{"formula": "BeCdGe2P4", "sg": "I-4, No. 82", "case": "in the BeCdSi2P4 lattice", "xc": "HSE06", "calculated VBM–CBM gap [eV]": 1.7}